Calculated properties

According to DFT-HSE06, a near-interface Si dangling bond backed by three C, SiO2 on 4H-SiC(11-20) (0.8 Å into the 4H-SiC from interface 2, total charge +1, reaction: Si-H + H on an anion → bare Si + H2) (remark: one path at one site in one model; the H2 is bound to the site; this method missed its lab check) has a forward activation energy of 1.02 eV, an ETS − EFS of 0.14 eV and an energy change of the reaction (products minus reactants) of 0.88 eV.

According to DFT-HSE06, a trivalent silicon defect bonded to three Si atoms near the interface of HfO2/SiO2 on Si(001) (0.6 Å into the Si from interface 4, the lower (001) face of Si against SiO2, total charge 0, reaction: Si• + H2O → Si-OH + H) (remark: one path at one site in one model; the released atom ends up bonded, not free; not checked against measurements) has a forward activation energy of 1.21 eV, an ETS − EFS of 0.88 eV and an energy change of the reaction (products minus reactants) of 0.33 eV.

At the DFT-HSE06 level, an O vacancy near the interface of amorphous Al2O3 on amorphous InGaZnO4 (5.1 Å into the amorphous Al2O3 from interface 2, total charge 0, reaction: the O vacancy + H2 → 2 H on its cations) (remark: one path at one site in one model; not checked against measurements) shows a forward activation energy of 0.65 eV, an ETS − EFS of 1.74 eV and an energy change of the reaction (products minus reactants) of -1.08 eV.

According to DFT-HSE06, a vacant oxygen site near the boundary between amorphous Al2O3 and the (-201) face of β-phase Ga2O3 (1.0 Å into the amorphous Al2O3 from interface 2, total charge +1, reaction: H in the O vacancy → the vacancy + H on a nearby anion) (remark: one path at one site in one model; not checked against measurements) has a forward activation energy of 2.94 eV, an ETS − EFS of 0.21 eV and an energy change of the reaction (products minus reactants) of 2.73 eV.

According to DFT-r2SCAN, a near-interface N dangling bond back-bonded to three Ga atoms in Al2O3/Al0.25Ga0.75N(0001) (1.0 Å into the Al0.25Ga0.75N from interface 2, the N face, (000-1), of Al0.25Ga0.75N against Al2O3, total charge 0, reaction: N-H + H′2 → N-H′ + HH′) (remark: one path at one site in one model; not checked against measurements) has a forward activation energy of 1.92 eV, an ETS − EFS of 1.92 eV and an energy change of the reaction (products minus reactants) of 0.00 eV.

At the DFT-r2SCAN level, a Ga DB backed by three N atoms near the interface of SiO2 with the polar faces of GaN (0.7 Å into the GaN from interface 1, the Ga face, (0001), of GaN against SiO2, total charge 0, reaction: Ga• + NH3 → Ga-NH2 + H) (remark: one path at one site in one model; the released atom ends up bonded, not free; not checked against measurements) shows a forward activation energy of 1.28 eV, an ETS − EFS of 0.06 eV and an energy change of the reaction (products minus reactants) of 1.22 eV.

According to DFT-r2SCAN, a Ge dangling bond (backed by two Si and one Ge) near the interface of SiO2 on relaxed Si0.75Ge0.25(001) (0.9 Å into the Si0.75Ge0.25 from interface 1, total charge +1, reaction: Ge-H + H on an anion → bare Ge + H2) (remark: one path at one site in one model; the reactants have a lower arrangement; the same calculation in HSE06 missed its lab check) has a forward activation energy of 0.23 eV and an energy change of the reaction (products minus reactants) of -0.23 eV.

According to DFT-HSE06, a Si dangling bond backed by two O and one Si near the SiO2/Si(001) interface (model 2) (0.9 Å into the amorphous SiO2 from interface 1, total charge 0, reaction: Si• + H2 → Si-H + H) (remark: one path at one site in one model; an end point may not be fully relaxed; this method missed its lab check) has a forward activation energy of 0.87 eV, an ETS − EFS of 0.06 eV and an energy change of the reaction (products minus reactants) of 0.81 eV.

According to DFT-r2SCAN, an As_2O≡Ga• centre near the interface of Al2O3 on Ga-terminated GaAs(001) (0.8 Å into the GaAs from interface 1, the upper cation-terminated (001) face of GaAs against Al2O3, total charge +1, reaction: Ga-H + H in a bond of the channel → bare Ga + H2) (remark: one path at one site in one model; the bonds that change differ from those named; the reactants have a lower arrangement; not checked against measurements) has a forward activation energy of 0.86 eV and an energy change of the reaction (products minus reactants) of -0.16 eV.

At the HISS level, near-interfacial V_O in model 2 of an amorphous SiO2/InGaZnO4 bilayer, both layers amorphous (0.4 Å into the amorphous SiO2 from interface 1, total charge +2, reaction: H in the O vacancy + H on a nearby anion → the vacancy + H2) (remark: one path at one site in one model; not checked against measurements) shows a forward activation energy of 1.96 eV, an ETS − EFS of 0.01 eV and an energy change of the reaction (products minus reactants) of 1.95 eV.

At the DFT-r2SCAN level, near-interfacial V_O in an amorphous Al2O3/InGaZn4O7 bilayer, both layers amorphous (6.4 Å into the amorphous InGaZn4O7 from interface 1, total charge 0, reaction: the O vacancy + H2 → 2 H on its cations) (remark: one path at one site in one model; not checked against measurements) shows a forward activation energy of 0.93 eV, an ETS − EFS of 1.21 eV and an energy change of the reaction (products minus reactants) of -0.28 eV.

According to DFT-r2SCAN, near-interfacial V_O in an amorphous HfO2/SiO2 bilayer, both layers amorphous (5.4 Å into the amorphous SiO2 from interface 1, total charge +1, reaction: Si-H-Si → Si-Si + H on a nearby anion) (remark: one path at one site in one model; not checked against measurements) has a forward activation energy of 2.09 eV, an ETS − EFS of 2.18 eV and an energy change of the reaction (products minus reactants) of -0.09 eV.

According to r2SCAN+rVV10, Ge_db (back-bonded to three O) near the interface of a nitrided GeO2 film on a Ge(001) substrate (5.1 Å into the amorphous GeO2 from interface 1, total charge 0, reaction: Ge• + H2 → Ge-H + H) (remark: one path at one site in one model; a doubtful saddle; no saddle lies above both ends; not checked against measurements) has a forward activation energy of 0.96 eV.

At the r2SCAN+rVV10 level, a Si dangling bond (backed by two Si and one O) near the interface of Al2O3 on Si(001) (0.6 Å into the Si from interface 1, the upper (001) face of Si against Al2O3, total charge 0, reaction: Si-H + HF → Si-F + H2) (remark: one path at one site in one model; not checked against measurements) shows a forward activation energy of 1.64 eV, an ETS − EFS of 1.44 eV and an energy change of the reaction (products minus reactants) of 0.21 eV.

According to HISS, a regular Hf-O bond near the interface of amorphous HfO2 on monolayer WS2 (2.2 Å into the amorphous HfO2 from interface 1, total charge 0, reaction: Hf-O + H2 → Hf-H + H-O) (remark: one path at one site in one model; not checked against measurements) has a forward activation energy of 0.73 eV, an ETS − EFS of 0.32 eV and an energy change of the reaction (products minus reactants) of 0.41 eV.

At the HISS level, an In dangling bond (backed by two P and one O) near the interface of Al2O3 on In-terminated InP(001) (0.4 Å into the InP from interface 2, the lower cation-terminated (001) face of InP against Al2O3, total charge 0, reaction: In-H → bare In + H in a nearby bond) (remark: one path at one site in one model; the bonds that change differ from those named; not checked against measurements) shows a forward activation energy of 1.32 eV.